Simulation summary

an In<sub>3</sub>AsSSe<sub>2</sub>(100) slab [Pmn2<sub>1</sub>] (t<sub>film</sub> = 4.1 Å) was studied in DFT-PBEsol, where its surface energy per unit area equals 0.35 J/m2. an ordered Hg<sub>0.2</sub>Zn<sub>0.8</sub>S<sub>0.4</sub>Te<sub>0.6</sub>(010) slab [Cm] (t<sub>film</sub> = 4.1 Å) was studied in DFT-PBEsol, where its surface energy per unit area equals 0.24 J/m2. a CaZnGe(10-10) slab [P-62m] (t<sub>film</sub> = 6.0 Å) was studied in BEEF-vdW (remark: doubtful: it includes the strain energy of another functional's geometry), where its surface energy per unit area equals 1.01 J/m2. Within MACE-MPA-0 (machine-learned potential), a BaSr<sub>4</sub>Ca<sub>8</sub>(110) slab [C2/m] (t<sub>film</sub> = 10.3 Å) is found to have a surface energy per unit area of 0.41 J/m2. Within mBEEF, a ZnGa<sub>4</sub>As<sub>4</sub>S(11-20) slab [R3m] (t<sub>film</sub> = 6.0 Å) (remark: doubtful: it includes the strain energy of another functional's geometry) is found to have a surface energy per unit area of 0.66 J/m2. Within SevenNet-0 (machine-learned potential), the (11-20) surface of Ni3AuInBi [P3m1] (8.8 Å film) is found to have a surface energy per unit area of 0.56 J/m2. Within DFT-r2SCAN, an AgRu(11-20) slab [R-3m] (t<sub>film</sub> = 5.4 Å) is found to have a surface energy per unit area of 1.65 J/m2. The (10-10) surface of Sc4CoPd2Zn [R-3m] (6.6 Å film) was studied in r²SCAN+rVV10, where its surface energy per unit area equals 1.76 J/m2. Within BLYP, a Bi<sub>3</sub>AsTe<sub>3</sub>(010) slab [P2<sub>1</sub>/m] (t<sub>film</sub> = 6.5 Å) (remark: doubtful: it includes the strain energy of another functional's geometry) is found to have a surface energy per unit area of 0.14 J/m2. The (110) surface of La3NPBi [P21/m] (7.7 Å film) was studied in DFT-r2SCAN, where its surface energy per unit area equals 0.76 J/m2. The (110) surface of SrTl [Pm-3m] (8.5 Å film) was studied in DFT-r2SCAN, where its surface energy per unit area equals 0.58 J/m2. Within DFT-PBEsol, a CaMgAuAl(100) slab [C2/m] (t<sub>film</sub> = 10.3 Å) is found to have a surface energy per unit area of 0.78 J/m2. Within DFT (LDA), tetragonal Ti2Ni2AlBi (110) [I-42d, #122] (8.3 Å thick) (remark: doubtful: it includes the strain energy of another functional's geometry) is found to have a surface energy per unit area of 1.94 J/m2. a BaPd<sub>2</sub>SnSb(010) slab [P2<sub>1</sub>/m] (t<sub>film</sub> = 4.7 Å) was studied in WC (remark: doubtful: it includes the strain energy of another functional's geometry), where its surface energy per unit area equals 0.86 J/m2. an YMoN<sub>3</sub>(100) slab [Ama2] (t<sub>film</sub> = 7.4 Å) was studied in PET-OMAD-S (machine-learned potential), where its surface energy per unit area equals 1.26 J/m2. Within DFT-HSE06, an In<sub>2</sub>AlF<sub>6</sub>(010) slab [C2/m] (t<sub>film</sub> = 7.2 Å) (remark: doubtful: it includes the strain energy of another functional's geometry) is found to have a surface energy per unit area of 0.17 J/m2. a TiMnCoGe(110) slab [F-43m] (t<sub>film</sub> = 8.1 Å) was studied in DFT-PBEsol, where its surface energy per unit area equals 2.32 J/m2. a Ca<sub>3</sub>La<sub>4</sub>(101) slab [I4/mmm] (t<sub>film</sub> = 7.4 Å) was studied in SOGGA (remark: doubtful: it includes the strain energy of another functional's geometry), where its surface energy per unit area equals 0.77 J/m2. a CoCuAl<sub>3</sub>(11-20) slab [R3m] (t<sub>film</sub> = 8.2 Å) was studied in DFT-r2SCAN (remark: doubtful), where its surface energy per unit area equals 1.25 J/m2. The (001) surface of AuHf [P4/nmm] (12.5 Å film) was studied in PET-MAD-S 1.6 (machine-learned potential), where its surface energy per unit area equals 2.71 J/m2. a VSi<sub>2</sub>O<sub>6</sub>(001) slab [C2/c] (t<sub>film</sub> = 5.0 Å) was studied in DFT-PBEsol, where its surface energy per unit area equals 1.48 J/m2. Within PET-OMAD-S (machine-learned potential), a ScPdP(10-10) slab [P-62m] (t<sub>film</sub> = 11.3 Å) is found to have a surface energy per unit area of 1.71 J/m2. an ordered In<sub>0.5</sub>Ga<sub>0.5</sub>Sb(010) slab [Pmn2<sub>1</sub>] (t<sub>film</sub> = 18.0 Å) was studied in r²SCAN+SOC (remark: doubtful: it includes the strain energy of another functional's geometry), where its surface energy per unit area equals 0.47 J/m2. Within PET-OMat-S (machine-learned potential), a TmSeO<sub>3</sub>Cl(010) slab [Pnma] (t<sub>film</sub> = 10.3 Å) is found to have a surface energy per unit area of 0.38 J/m2. Within HSE12, the (110) surface of Cr2Co [I4/mmm] (8.5 Å film) (remark: doubtful: it includes the strain energy of another functional's geometry) is found to have a surface energy per unit area of 3.67 J/m2. a Ga<sub>4</sub>N<sub>3</sub>As(010) slab [Cm] (t<sub>film</sub> = 8.4 Å) was studied in DFT-r2SCAN, where its surface energy per unit area equals 0.60 J/m2. a SrAgAl<sub>2</sub>Si(010) slab [Imm2] (t<sub>film</sub> = 10.9 Å) was studied in DFT-r2SCAN, where its surface energy per unit area equals 0.94 J/m2. a SrSbO<sub>2</sub>Cl(010) slab [P2<sub>1</sub>/m] (t<sub>film</sub> = 8.3 Å) was studied in DFT-r2SCAN, where its surface energy per unit area equals 0.45 J/m2. Within r²SCAN+rVV10, a KNaCdSnS<sub>4</sub>(100) slab [I-4] (t<sub>film</sub> = 17.4 Å) is found to have a surface energy per unit area of 0.45 J/m2. Within rev-vdW-DF2, the (10-10) surface of Mg2Rh [P-62m] (19.4 Å film) (remark: doubtful: it includes the strain energy of another functional's geometry) is found to have a surface energy per unit area of 1.30 J/m2. The (100) surface of Hg2ZnSTe2 [I-4m2] (8.7 Å film) was studied in HSEsol (remark: doubtful: it includes the strain energy of another functional's geometry), where its surface energy per unit area equals 0.23 J/m2. Within DFT (LDA), a WRuCu<sub>2</sub>Al<sub>6</sub>(010) slab [Amm2] (t<sub>film</sub> = 8.5 Å) (remark: doubtful: it includes the strain energy of another functional's geometry) is found to have a surface energy per unit area of 1.76 J/m2.